Within r2SCAN+rVV10, Mg2MnN2 (space group I4/mmm) is found to have a volume of 16.2 A^3/atom.